{"compound": "amorphous Al2O3 with 7.2 F per nm²", "system": "ligand transfer F* + SiCl3(CH3) → Cl* + SiFCl2(CH3), which hands Cl to a top Al atom (originally bonded to 2 O and 2 F), 1.11 nm² cell", "method": "RPBE//r2SCAN+rVV10", "remark": "not checked against measurements; one patch of a glass that a learned potential made; the surface is metastable, as it has a lower form", "adsorption energy before reaction (negative if bound) [eV]": 0.11, "reaction energy from the separated reactants to the separated products [eV]": -0.16, "energy change from the separated reactants to the products as adsorbed, desorption not included [eV]": 0.07, "desorption energy of the product molecule [eV]": -0.23}
{"compound": "amorphous SiO2 with 4.1 OH per nm²", "system": "reaction O-H* + SiMe3Cl → O-SiMe3* + HCl (first ligand exchange), 1.45 nm² cell", "method": "ωB97M-V//r2SCAN+rVV10 with a CCSD(T) cluster correction", "remark": "not checked against measurements; one patch of a glass that a learned potential made; the reference surface relaxed to a lower form", "adsorption energy before reaction (negative if bound) [eV]": -0.83, "reaction energy from separated reactants to separated products [eV]": -0.33, "E_rxn with the gaseous product still adsorbed, relative to the separated reactants [eV]": -0.60, "desorption energy E_des (gaseous product) [eV]": 0.27}
{"compound": "uncovered Co(0001) surface", "system": "etch step HF(g) → F (on 3 Co) + H (on 3 Co) (HF breaking its H-F bond), 0.84 nm² cell", "method": "rev-vdW-DF2//r2SCAN+rVV10", "remark": "not checked against measurements", "adsorption energy before reaction (negative if bound) [eV]": -0.15, "reaction energy relative to the separated reactants [eV]": -0.87}
{"compound": "β-phase Si3N4 (0001) surface functionalized with OH at 6.0 groups/nm² and NH at 6.0 groups/nm²", "system": "etch step (*N)2(*NH)SiF + HF(g) → (*N)(*NH)SiF2 + *NH (HF breaking the Si-N back bond (to *N)), 1.50 nm² cell", "method": "HSE06-D3(BJ)//r2SCAN+rVV10 with a CCSD(T) cluster correction", "remark": "not checked against measurements; the surface is metastable, as it has a lower form", "reactant adsorption energy (negative if bound) [eV]": -0.44, "product energy relative to the separated reactants [eV]": 0.27}
{"compound": "clean Ge(001)-(2×1) surface", "system": "reaction AsH3(g) → AsH2* + H* (dissociative adsorption; AsH2 goes to the Si atom and H to the Ge atom) at the two atoms of one dimer (bare Ge and bare Si), 2.56 nm² cell", "method": "RPBE//r2SCAN+rVV10", "remark": "not checked against measurements", "adsorption energy before reaction (negative if bound) [eV]": -0.31, "reaction energy from separated reactants to product [eV]": -1.25}
{"compound": "Si(110) surface covered with adsorbed chlorine", "system": "reaction GeCl2(g) + Cl* → GeCl3* (insertion in a surface bond) at a surface Si atom, 1.25 nm² cell", "method": "HSE06-D3(BJ)//r2SCAN+rVV10 with a CCSD(T) cluster correction", "remark": "not checked against measurements; includes the strain of a crowded layer", "adsorption energy before reaction (negative if bound) [eV]": -0.43, "reaction energy from separated reactants to product [eV]": 0.39}
{"compound": "H-terminated Ge(100)-(2×1) with one H per dimer atom", "system": "reaction Ge-H* + InMe3 → Ge-InMe2* + CH4 (ligand exchange on a hydrogen-ended surface), 1.28 nm² cell", "method": "r2SCAN+rVV10", "remark": "not checked against measurements", "adsorption energy before reaction (negative if bound) [eV]": -0.56, "reaction energy from separated reactants to separated products [eV]": -1.49, "E_rxn with the gaseous product still adsorbed, relative to the separated reactants [eV]": -1.66, "desorption energy E_des (gaseous product) [eV]": 0.16}
{"compound": "uncovered Ti(0001) surface", "system": "etch step CF4(g) → CF3 (on 3 Ti) + F (on 3 Ti) (CF4 breaking its C-F bond), 1.19 nm² cell", "method": "r2SCAN+rVV10", "remark": "not checked against measurements; r2SCAN+rVV10's magnetism here may be an artefact", "adsorption energy before reaction (negative if bound) [eV]": -0.16, "reaction energy relative to the separated reactants [eV]": -3.53}
{"compound": "fluorinated monoclinic ZrO2(-111), with 18.0 F per nm²", "system": "ligand transfer F* + GaCl3 → Cl* + GaFCl2, which hands Cl to a top Zr atom (originally bonded to 5 F and 3 O), 1.33 nm² cell", "method": "r2SCAN+rVV10", "remark": "not checked against measurements; the starting site has a lower form; the surface is metastable, as it has a lower form", "adsorption energy before reaction (negative if bound) [eV]": -0.99}
{"compound": "hydroxyl-terminated β-Ga2O3(010), 5.8 terminal OH and 5.8 bridging OH per nm²", "system": "reaction O-H* + Si2Cl6 → O-Si(SiCl3)Cl2* + HCl (first ligand exchange; SiCl3 = trichlorosilyl), 1.37 nm² cell", "method": "ωB97M-V//r2SCAN+rVV10", "remark": "not checked against measurements", "adsorption energy before reaction (negative if bound) [eV]": -1.03, "reaction energy from separated reactants to separated products [eV]": -0.98, "E_rxn with the gaseous product still adsorbed, relative to the separated reactants [eV]": -1.24, "desorption energy E_des (gaseous product) [eV]": 0.26}
{"compound": "amorphous InGaZnO4 with no adsorbates or capping groups", "system": "etch step Br2(g) → Br (on 1 In and 1 Zn) + Br (on 1 O) (Br2 breaking its Br-Br bond), 1.16 nm² cell", "method": "RPBE//r2SCAN+rVV10", "remark": "not checked against measurements; one patch of a glass that a learned potential made", "reactant adsorption energy (negative if bound) [eV]": -0.52, "product energy relative to the separated reactants [eV]": -0.13}
{"compound": "hexagonal La2O3(0001) hydroxylated to 10.0 OH/nm²", "system": "reaction O-Hf(NEtMe)3* + H2O → O-Hf(NEtMe)2(OH)* + HNEtMe (co-reactant's ligand exchange; following O-H* + Hf(NEtMe)4 → O-Hf(NEtMe)3* + HNEtMe; the grafted Hf is bonded to one O and one OH of the surface), 1.20 nm² cell", "method": "RPBE//r2SCAN+rVV10", "remark": "not checked against measurements", "adsorption energy before reaction (negative if bound) [eV]": -0.26, "reaction energy from separated reactants to separated products [eV]": -1.15, "E_rxn with the gaseous product still adsorbed, relative to the separated reactants [eV]": -0.46, "desorption energy E_des (gaseous product) [eV]": -0.70}
{"compound": "hydroxylated m-HfO2(-111) (2.3 terminal OH nm⁻², 2.3 bridging OH nm⁻²)", "system": "reaction O-H* + Sn(NMe2)4 → O-Sn(NMe2)3* + HNMe2 (first ligand exchange), 1.31 nm² cell", "method": "RPBE//r2SCAN+rVV10", "remark": "not checked against measurements", "adsorption energy before reaction (negative if bound) [eV]": 1.16, "reaction energy from separated reactants to separated products [eV]": 0.11, "reaction energy from separated reactants to separated products, best site found [eV]": -0.65, "E_rxn with the gaseous product still adsorbed, relative to the separated reactants [eV]": 0.51, "desorption energy E_des (gaseous product) [eV]": -0.41}
{"compound": "HfF4(100)", "system": "ligand transfer F* + SOCl2 → Cl* + SOFCl, which hands Cl to a top Hf atom (originally bonded to 6 F), 1.52 nm² cell", "method": "HSE06-D3(BJ)//r2SCAN+rVV10", "remark": "not checked against measurements", "adsorption energy before reaction (negative if bound) [eV]": -1.13, "reaction energy from the separated reactants to the separated products [eV]": 0.13, "energy change from the separated reactants to the products as adsorbed, desorption not included [eV]": -0.19, "desorption energy of the product molecule [eV]": 0.31}
{"compound": "clean AlN(10-10)", "system": "reaction Al(CH3)3(g) → Al(CH3)2* + CH3* (dissociative adsorption; Al(CH3)2 goes to the N atom and CH3 to the Al atom) at two bonded surface atoms (bare Al and bare N), 1.23 nm² cell", "method": "RPBE//r2SCAN+rVV10", "remark": "not checked against measurements", "adsorption energy before reaction (negative if bound) [eV]": -1.69, "reaction energy from separated reactants to product [eV]": -1.77}